DFT results

Cr2MnTi in F-43m, cubic | r2SCAN meta-GGA | unscreened plasma energy of free electrons: 4.01 eV | lowest plasmon: 9.72 eV | plasmonic quality −ε1/ε2 at 633 nm: 0.08 | sunlight absorbed by an opaque piece: 42 % | daylight through a 10 nm film: 23 % | mean interband ε2 from 800 to 2500 nm: 41
AlNiSc2 in P4/mmm, tetragonal | r2SCAN meta-GGA | unscreened plasma energy of free electrons: 3.86 eV | least unscreened plasma energy over polarisations: 2.62 eV | lowest plasmon: 13.82 eV | sunlight absorbed by an opaque piece: 45 % | daylight through a 10 nm film: 28 % | width of hyperbolic range: 0.00 eV
Pd2SnSi in P21/m | r2SCAN meta-GGA | unscreened plasma energy of free electrons: 5.45 eV | least unscreened plasma energy over polarisations: 5.00 eV | lowest plasmon: 16.67 eV | plasmonic quality −ε1/ε2 at 633 nm: 0.16 | sunlight absorbed by an opaque piece: 39 % | daylight through a 10 nm film: 24 %
Au2Cu2Ni in C2/m, monoclinic | r2SCAN meta-GGA | unscreened plasma energy of free electrons: 6.35 eV | least unscreened plasma energy over polarisations: 6.27 eV | plasmonic quality −ε1/ε2 at 633 nm: 0.56 | sunlight absorbed by an opaque piece: 33 % | daylight through a 10 nm film: 26 % | width of hyperbolic range: 0.00 eV
Fe3Al (triiron aluminide) in P63/mmc, hexagonal | r2SCAN meta-GGA | unscreened plasma energy of free electrons: 4.72 eV | least unscreened plasma energy over polarisations: 3.89 eV | lowest plasmon: 18.22 eV | plasmonic quality −ε1/ε2 at 633 nm: 0.20 | sunlight absorbed by an opaque piece: 38 % | daylight through a 10 nm film: 21 %
PrIrIn5 in P4/mmm | r2SCAN meta-GGA | unscreened plasma energy of free electrons: 4.81 eV | least unscreened plasma energy over polarisations: 4.13 eV | lowest plasmon: 12.34 eV | sunlight absorbed by an opaque piece: 41 % | daylight through a 10 nm film: 20 % | width of hyperbolic range: 0.00 eV
In6Pd5 in Immm, orthorhombic | r2SCAN meta-GGA | unscreened plasma energy of free electrons: 5.54 eV | least unscreened plasma energy over polarisations: 4.79 eV | lowest plasmon: 11.86 eV | plasmonic quality −ε1/ε2 at 633 nm: 0.51 | sunlight absorbed by an opaque piece: 31 % | daylight through a 10 nm film: 37 %
BaIn4Pd6 in P-6m2, hexagonal | r2SCAN meta-GGA | unscreened plasma energy of free electrons: 3.74 eV | plasmonic quality −ε1/ε2 at 633 nm: 0.43 | sunlight absorbed by an opaque piece: 36 % | daylight through a 10 nm film: 31 % | width of hyperbolic range: 0.00 eV | mean interband ε2 from 800 to 2500 nm: 44
AuCr2S4 in Fd-3m, cubic | r2SCAN meta-GGA | unscreened plasma energy of free electrons: 2.25 eV | lowest plasmon: 19.70 eV | sunlight absorbed by an opaque piece: 66 % | daylight through a 10 nm film: 44 % | mean interband ε2 from 800 to 2500 nm: 6.8
CaCuIn6 in P4/mmm, tetragonal | r2SCAN meta-GGA | unscreened plasma energy of free electrons: 4.89 eV | least unscreened plasma energy over polarisations: 4.54 eV | lowest plasmon: 11.49 eV | plasmonic quality −ε1/ε2 at 633 nm: 0.48 | sunlight absorbed by an opaque piece: 29 % | daylight through a 10 nm film: 13 %
B2DyNi2 in C2/c, monoclinic | r2SCAN meta-GGA | unscreened plasma energy of free electrons: 3.48 eV | least unscreened plasma energy over polarisations: 2.67 eV | lowest plasmon: 16.89 eV | plasmonic quality −ε1/ε2 at 633 nm: 0.03 | sunlight absorbed by an opaque piece: 44 % | daylight through a 10 nm film: 29 %
BaCa2NiSr in P4/mmm, tetragonal | r2SCAN meta-GGA | unscreened plasma energy of free electrons: 2.48 eV | lowest plasmon: 4.79 eV | width of clear window above plasmon: 0.00 eV | plasmonic quality −ε1/ε2 at 633 nm: 0.42 | sunlight absorbed by an opaque piece: 45 % | daylight through a 10 nm film: 42 %
NbRu2Pt in P4/mmm | r2SCAN meta-GGA | unscreened plasma energy of free electrons: 6.13 eV | least unscreened plasma energy over polarisations: 5.63 eV | lowest plasmon: 13.08 eV | sunlight absorbed by an opaque piece: 34 % | daylight through a 10 nm film: 8 % | width of hyperbolic range: 0.00 eV
Ca3Ga4La in P4/mmm, tetragonal | r2SCAN meta-GGA | unscreened plasma energy of free electrons: 5.05 eV | least unscreened plasma energy over polarisations: 4.89 eV | lowest plasmon: 11.29 eV | plasmonic quality −ε1/ε2 at 633 nm: 0.36 | sunlight absorbed by an opaque piece: 36 % | daylight through a 10 nm film: 24 %
AgZr7 in Fm-3m, cubic | r2SCAN meta-GGA | unscreened plasma energy of free electrons: 4.34 eV | lowest plasmon: 15.85 eV | plasmonic quality −ε1/ε2 at 633 nm: 0.75 | sunlight absorbed by an opaque piece: 32 % | daylight through a 10 nm film: 28 % | mean interband ε2 from 800 to 2500 nm: 54
La8SiAs3Te4 in R-3m | r2SCAN+rVV10 | unscreened plasma energy of free electrons: 3.45 eV | least unscreened plasma energy over polarisations: 3.17 eV | lowest plasmon: 1.12 eV | width of clear window above plasmon: 0.06 eV | sunlight absorbed by an opaque piece: 67 % | daylight through a 10 nm film: 56 %
Ta4CuB in P4/mcc | r2SCAN meta-GGA | unscreened plasma energy of free electrons: 3.73 eV | least unscreened plasma energy over polarisations: 3.02 eV | lowest plasmon: 20.99 eV | plasmonic quality −ε1/ε2 at 633 nm: 0.00 | sunlight absorbed by an opaque piece: 40 % | daylight through a 10 nm film: 22 %
Ge6Mn6Tm in P6/mmm, hexagonal | r2SCAN meta-GGA | unscreened plasma energy of free electrons: 2.08 eV | least unscreened plasma energy over polarisations: 1.36 eV | lowest plasmon: 19.22 eV | sunlight absorbed by an opaque piece: 47 % | daylight through a 10 nm film: 24 % | width of hyperbolic range: 0.00 eV
La2Sb4Sn in P-4m2, tetragonal | r2SCAN+rVV10 | unscreened plasma energy of free electrons: 3.41 eV | least unscreened plasma energy over polarisations: 1.84 eV | lowest plasmon: 14.25 eV | sunlight absorbed by an opaque piece: 47 % | daylight through a 10 nm film: 30 % | width of hyperbolic range: 0.32 eV
Fe2NiO9Sr3 in P-3m1, trigonal | r2SCAN+U | unscreened plasma energy of free electrons: 2.37 eV | least unscreened plasma energy over polarisations: 2.23 eV | lowest plasmon: 4.24 eV | width of clear window above plasmon: 0.00 eV | sunlight absorbed by an opaque piece: 61 % | daylight through a 10 nm film: 60 %
Au2CaGa2 in I4/mmm, tetragonal | r2SCAN meta-GGA | unscreened plasma energy of free electrons: 6.47 eV | least unscreened plasma energy over polarisations: 5.56 eV | lowest plasmon: 11.82 eV | plasmonic quality −ε1/ε2 at 633 nm: 1.0 | sunlight absorbed by an opaque piece: 27 % | daylight through a 10 nm film: 31 %
AsCaRh in P-62m, hexagonal | r2SCAN meta-GGA | unscreened plasma energy of free electrons: 3.80 eV | least unscreened plasma energy over polarisations: 1.00 eV | lowest plasmon: 14.97 eV | sunlight absorbed by an opaque piece: 47 % | daylight through a 10 nm film: 37 % | width of hyperbolic range: 0.59 eV
MgPdCuSi in F-43m | r2SCAN meta-GGA | unscreened plasma energy of free electrons: 7.05 eV | lowest plasmon: 1.73 eV | width of clear window above plasmon: 0.00 eV | sunlight absorbed by an opaque piece: 36 % | daylight through a 10 nm film: 32 % | mean interband ε2 from 800 to 2500 nm: 5.4
AlPd4Y5 in P4/mmm, tetragonal | r2SCAN meta-GGA | unscreened plasma energy of free electrons: 4.70 eV | least unscreened plasma energy over polarisations: 3.60 eV | lowest plasmon: 11.42 eV | plasmonic quality −ε1/ε2 at 633 nm: 0.22 | sunlight absorbed by an opaque piece: 41 % | daylight through a 10 nm film: 37 %
Pd9Sc5Si7 in P-6, hexagonal | r2SCAN meta-GGA | unscreened plasma energy of free electrons: 1.36 eV | least unscreened plasma energy over polarisations: 1.24 eV | lowest plasmon: 17.23 eV | sunlight absorbed by an opaque piece: 45 % | daylight through a 10 nm film: 24 % | width of hyperbolic range: 0.00 eV
Au2In3RhY3 in P-62m, hexagonal | r2SCAN meta-GGA | unscreened plasma energy of free electrons: 3.74 eV | least unscreened plasma energy over polarisations: 2.79 eV | lowest plasmon: 12.96 eV | sunlight absorbed by an opaque piece: 47 % | daylight through a 10 nm film: 25 % | width of hyperbolic range: 0.00 eV
Ag4GeSb3Sr2 in P-4m2, tetragonal | r2SCAN+rVV10 | unscreened plasma energy of free electrons: 2.83 eV | least unscreened plasma energy over polarisations: 1.74 eV | lowest plasmon: 12.26 eV | sunlight absorbed by an opaque piece: 49 % | daylight through a 10 nm film: 37 % | width of hyperbolic range: 0.00 eV
Pd4Zn in Fdd2, orthorhombic | r2SCAN meta-GGA | unscreened plasma energy of free electrons: 2.96 eV | least unscreened plasma energy over polarisations: 2.79 eV | plasmonic quality −ε1/ε2 at 633 nm: 0.25 | sunlight absorbed by an opaque piece: 36 % | daylight through a 10 nm film: 21 % | width of hyperbolic range: 0.00 eV
Al4Au8Y in I4/mmm, tetragonal | r2SCAN meta-GGA | unscreened plasma energy of free electrons: 5.16 eV | least unscreened plasma energy over polarisations: 4.73 eV | lowest plasmon: 13.43 eV | plasmonic quality −ε1/ε2 at 633 nm: 0.60 | sunlight absorbed by an opaque piece: 30 % | daylight through a 10 nm film: 25 %
BaCuInSn2 in Imm2, orthorhombic | r2SCAN meta-GGA | unscreened plasma energy of free electrons: 3.99 eV | least unscreened plasma energy over polarisations: 3.13 eV | lowest plasmon: 11.51 eV | plasmonic quality −ε1/ε2 at 633 nm: 0.01 | sunlight absorbed by an opaque piece: 39 % | daylight through a 10 nm film: 19 %
La2CoCuZn in P21/m | r2SCAN meta-GGA | unscreened plasma energy of free electrons: 2.84 eV | least unscreened plasma energy over polarisations: 2.24 eV | lowest plasmon: 11.92 eV | plasmonic quality −ε1/ε2 at 633 nm: 0.22 | sunlight absorbed by an opaque piece: 37 % | daylight through a 10 nm film: 21 %
Ni2P3V in Pmc21, orthorhombic | r2SCAN meta-GGA | unscreened plasma energy of free electrons: 3.04 eV | least unscreened plasma energy over polarisations: 2.58 eV | lowest plasmon: 21.65 eV | sunlight absorbed by an opaque piece: 47 % | daylight through a 10 nm film: 25 % | width of hyperbolic range: 0.00 eV